{"compound": "Sc3ZnN", "space_group": "Cmcm", "method": "r2SCAN meta-GGA", "V/N [Å³ per atom]": 17}
{"compound": "La2PdPtO6", "space_group": "C2/m", "method": "r2SCAN shifted to the HSE06 gap", "computed absorption onset relative to the band gap [eV]": 0.78, "optical absorption edge at 10 μm⁻¹ (direct transitions only) [eV]": 3.42, "direct absorption coefficient at 589 nm [per μm]": 0.00, "ideal solar cell efficiency η (thickness L = 0.5 μm, direct absorption) [%]": 3.6}
{"compound": "Sr2GaSbSe5", "space_group": "Cmc2_1", "method": "r2SCAN+rVV10", "⟨q_Bader⟩(Sr) [e]": 1.52, "⟨q_Bader⟩(Ga) [e]": 1.03, "⟨q_Bader⟩(Sb) [e]": 1.06, "⟨q_Bader⟩(Se) [e]": -1.03}
{"compound": "Ti2Co", "space_group": "Cmcm", "method": "r2SCAN meta-GGA", "maximum ρλ over the transport axes [×10⁻¹⁶ Ω m²]": 25.5, "spin polarization of the current [%]": 0.0}
{"compound": "Ag3AuF12", "space_group": "P-1", "method": "HSE06 hybrid DFT", "computed E_gap [eV]": 0.9}
{"compound": "RbCOF3", "space_group": "P2_1/c", "method": "r2SCAN + SOC", "spin splitting ΔEVB [meV]": 0.00, "spin-splitting parameter α of the valence band [eV Å]": 0.00, "spin splitting of the conduction band [meV]": 0.00, "conduction-band spin-splitting coefficient α [eV Å]": 0.00}
{"compound": "Cd3(CO3)(SeO3)(OH)2", "space_group": "Pnma", "method": "r2SCAN+rVV10", "NN H–O separation [Å]": 0.97, "NN C–O separation [Å]": 1.29, "NN Se–O separation [Å]": 1.69, "NN Cd–O separation [Å]": 2.20}
{"compound": "BaMgAuGa2", "space_group": "Imm2", "method": "r2SCAN meta-GGA", "Ga 4p PDOS per atom integrated over occupied states": 2.8, "occupied Ga 4p band center relative to the Fermi level [eV]": -2.39}